Calculated properties

We ran mBJ on Pb2Li4S5O [Cm, monoclinic] and found that its electron band mass is 0.51 m_e.
We ran PBEsol on Pt2Ni9Ge [I4/mmm] (I4/mmm order with 67% unlike pairs) and found that its total magnetic moment per atom is 0.32 μB/atom.
When CdPb4S3Se2 [I4/mmm, tetragonal] (+2.4% uniaxial strain along [001], other dimensions held) is calculated with PBEsol, the strain energy is 4.863 meV/atom and the axial stress under uniaxial loading (tensile positive) is 2.366 GPa.
We ran HISS+SOC on Ga2Ni3Sc [P63/mmc, hexagonal] and found that its N(E) within ~0.4 eV of E_F is 0.316 states/eV per atom.
When PbHfS3 [R3c] is calculated with PBEsol, the calculated smallest direct gap is 1.363 eV.
We ran RPA@PBEsol on NbAl3CN3 [P3m1] (remark: doubtful: it includes the strain energy of another functional's geometry) and found that its formation energy from the elements is -0.74 eV/atom.
When Sc4RhCu2In [R-3m] (at 8 GPa) is calculated with r2SCAN, the (V − V_0)/V_0 is -6.769 %.
When Ni2VTaO6 [R3] is calculated with r2SCAN+rVV10, the calculated band gap E_g is 0.89 eV.
When Pd5Co3Ti [Imm2, orthorhombic] is calculated with EAM (force field) (remark: without LO-TO splitting), the highest phonon wavenumber at q = 0 (without LO–TO splitting) is 274 cm⁻¹.
We ran SevenNet-0 (machine-learned potential) on Mn3B4 [Immm, orthorhombic] (+2% biaxial strain in the (010) plane, other dimensions held) and found that its strain energy is 9.444 meV/atom and its average in-plane normal stress (+ tensile, − compressive) is 9.107 GPa.
We ran r2SCAN on BAlPSb [P-4m2, tetragonal] and found that its formation energy from the elements is 0.02 eV/atom.
We ran PBEsol on AlInSrF6 [P312, trigonal] and found that its mean atomic volume is 17.5 Å³/atom.